At the r2SCAN level, the N_O defect in a-In-Ga-Zn-O with a cation ratio of In:Ga:Zn = 2:1:3 (at an O site originally bonded to Zn at 1.85 Å, Zn at 2.10 Å, In at 2.15 Å) (remark: a learned potential made the glass; not checked against measurements, and a related check on crystals missed; a single hole may be bound too weakly; one site in one model) shows a correlation energy U of -0.20 eV.

According to HSE06, a threefold-coordinated Si atom bonded to two Ge and one O close to the interface between a HfO$_2$/SiO$_2$ bilayer and Si$_{0.75}$Ge$_{0.25}$(001) epitaxially strained to Si (0.4 Å into the Si0.75Ge0.25 from interface 4, the lower (001) face of Si0.75Ge0.25 against SiO2) (remark: one site in one model; this method failed its lab check on Si and SiC) has a Hubbard U of the defect level, U_eff, with q = 0 as the middle charge state of 0.73 eV.

At the r2SCAN level, an O vacancy near the interface of amorphous HfO2 on amorphous In2O3 (0.5 Å into the amorphous In2O3 from interface 2, at a site bonded to 1 Hf + 2 In) (remark: one site in one model; a nearby site is lower; a lower state of another sort isn't counted; not converged with the cell's size; a lower structure may be missing; the same calculation in HSE06 missed its lab check) shows a Hubbard U of the defect level, U_eff, with q = +1 as the middle charge state of -0.83 eV.

At the r2SCAN level, interstitial O in amorphous In-Ga-O with an In/Ga atomic ratio of 1/5 (at a site where it rests at charge 0 as a peroxide ion, with O bonded to Ga at 1.88 Å, In at 2.13 Å, and O bonded to Ga at 1.86 Å) (remark: a learned potential made the glass; not checked against measurements, and a related check on crystals missed; a single hole may be bound too weakly; one site in one model; includes a lasting rearrangement of the glass) shows a correlation energy U of -0.52 eV.

At the r2SCAN level, interstitial O in amorphous InGaZnO4 (at a site where it rests at charge 0 as a peroxide ion, with O bonded to Ga at 1.91 Å, In at 2.63 Å, and O bonded to In at 2.17 Å, In at 2.24 Å) (remark: a learned potential made the glass; not checked against measurements, and a related check on crystals missed; a single hole may be bound too weakly; one site in one model; includes a lasting rearrangement of the glass; a lower form of another sort isn't counted) shows a correlation energy U of -0.87 eV.

At the r2SCAN level, interstitial hydrogen near the interfaces of a HfO$_2$/SiO$_2$ bilayer dielectric on Si(110) (2.3 Å into the amorphous HfO2 from interface 3, the second interface of SiO2 with HfO2, bonded to 1 O at charge +1, bonded to 3 Hf at charge -1) (remark: one site in one model; its depth differs with its charge; the same calculation in HSE06 missed its lab check) shows a Hubbard U of the defect level, U_eff, with q = 0 as the middle charge state of -3.21 eV.

At the HISS level, a Ge dangling bond bonded to two Si atoms and one Ge atom near the interface between SiO$_2$ and fully relaxed Si$_{0.75}$Ge$_{0.25}$(001) (0.9 Å into the Si0.75Ge0.25 from interface 1) (remark: one site in one model; the same calculation in HSE06 failed its lab check on Si and SiC) shows a Hubbard U of the defect level, U_eff, with q = 0 as the middle charge state of 0.96 eV.

At the r2SCAN level, an O vacancy near the interface of amorphous ZrO2 on amorphous Al2O3 (0.1 Å into the amorphous Al2O3 from interface 1, at a site bonded to 1 Al + 2 Zr) (remark: one site in one model; a nearby site is lower; a lower state of another sort isn't counted; the same calculation in HSE06 missed its lab check) shows a Hubbard U of the defect level, U_eff, with q = -1 as the middle charge state of 0.59 eV.

According to r2SCAN, the N-for-O substitution in amorphous In-Zn oxide with 1 In to every 1 Zn (at an O site originally bonded to Zn at 1.97 Å, Zn at 1.98 Å, Zn at 2.02 Å, In at 2.21 Å) (remark: a learned potential made the glass; not checked against measurements, and a related check on crystals missed; a single hole may be bound too weakly; one site in one model) has a correlation energy U of 0.33 eV.

According to r2SCAN, C on Si's site near the interface of nitrided SiO2 on the polar faces of 4H-SiC (5.8 Å into the 4H-SiC from interface 1, the Si face, (0001), of 4H-SiC against nitrided SiO2, at a site bonded to 4 C) (remark: one site in one model; the same calculation in HSE06 missed its lab check) has a Hubbard U of the defect level, U_eff, with q = 0 as the middle charge state of 3.23 eV and a Hubbard U of the defect level, U_eff, with q = -1 as the middle charge state of 0.01 eV.

According to r2SCAN, an O vacancy near the o-Hf$_{0.5}$Zr$_{0.5}$O$_2$(100)/a-SiO$_2$ interface (1.8 Å into the orthorhombic Hf0.5Zr0.5O2 from interface 1, at a site bonded to 2 Hf + 1 Zr) (remark: one site in one model; the same calculation in HSE06 missed its lab check) has a Hubbard U of the defect level, U_eff, with q = 0 as the middle charge state of 1.11 eV and a Hubbard U of the defect level, U_eff, with q = -1 as the middle charge state of -0.20 eV.

At the r2SCAN level, an extra hydrogen atom in an interstitial position near the Al$_2$O$_3$/SiC(0001) boundary (4H polytype) (2.5 Å into the 4H-SiC from interface 1, the Si face, (0001), of 4H-SiC against Al2O3, bonded to 1 C + 1 Si at charge +1, bonded to 3 Si at charge -1) (remark: one site in one model; its depth differs with its charge; the same calculation in HSE06 missed its lab check) shows a Hubbard U of the defect level, U_eff, with q = 0 as the middle charge state of -1.43 eV.